First-principles data

DFT (PBEsol) run on Fe2Pt3Ni3 (P4mm), -1% uniaxial strain along [001] finished: net magnetic moment = 1.16 μB per atom
WC run on Mg2TiGeO6 (R3), +1.5% biaxial strain in the (0001) plane finished: theoretical band gap = 3.13 eV
PBE+D3 run on hexagonal K₆CO (P6̄m2, hexagonal) finished: density of states within about 0.2 eV of the Fermi level = 0.527 states/eV per atom
MACE-MPA-0+D3(BJ) (machine-learned potential) run on monoclinic Sb₄S₃Te₃ (C2/m, monoclinic) finished: shear modulus (Hill average) = 11.78 GPa, Young's modulus (Hill average) = 31.03 GPa, Poisson's ratio (Hill average) = 0.317, longitudinal speed of sound in a polycrystal = 2.801 km/s, transverse speed of sound in a polycrystal = 1.450 km/s, elastic Debye temperature = 158.0 K
r2SCAN+rVV10 run on monoclinic PtZrS₄ (C2/m, monoclinic) finished: hole mass (harmonic mean over directions) = 0.855 m_e
r2SCAN+D3(BJ)-ATM run on monoclinic ScYSi₂O₇ (C2, monoclinic), biaxial ε∥ = +3.6%, (001) plane finished: hole mass (harmonic mean over directions) = 2.127 m_e
GLLB-SC run on W4S5Se3 (P3m1) finished: hole mass (harmonic mean over directions) = 0.959 m_e
MACE-MPA-0+D3(BJ) (machine-learned potential) run on AlGa3Sb4 (P-43m), -3.6% biaxial strain in the (110) plane finished: energy relative to the unstrained cell = 25.93 meV/atom, mean in-plane stress, positive in tension = -4.060 GPa
SevenNet-0 (machine-learned potential) run on monoclinic Ga₄InP₃Sb₂ (Cm, monoclinic) finished: formation energy = -0.23 eV per atom
DFT (PBEsol) run on tetragonal Hg₂SeTe (P4̄m2, tetragonal), with the lattice vectors of Cd₂SeTe (remark: doubtful) finished: shear modulus (Hill average) = 11.64 GPa, Young's modulus (Hill average) = 32.45 GPa, elastic constant C11 = 72.69 GPa, elastic constant C12 = 35.44 GPa, elastic constant C13 = 45.88 GPa, elastic constant C33 = 60.10 GPa
PBE+D3(BJ) run on WSTe (R3m) (remark: without LO-TO splitting) finished: highest zone-center phonon frequency = 396 cm⁻¹
DFT (PBEsol) run on tetragonal NiCo₅Ta₂Ti₂ (P4mm, tetragonal), under uniaxial strain of +2% in the [001] direction, other dimensions fixed (remark: doubtful) finished: energy relative to the unstrained cell = 4.187 meV/atom